First-principles data

Ag2TeO3 (Pma2) by PBE+D3(BJ) -> calculated E_gap 1.33 eV
Mo2K3Cl9 (P63/mmc), +3.6% biaxial strain in the (0001) plane by PBE -> largest local spin magnetic moment μ_spin 1.613 μ_B, energy relative to the unstrained structure 4.145 meV per atom, average of the two in-plane principal stresses (tension taken as positive) 0.731 GPa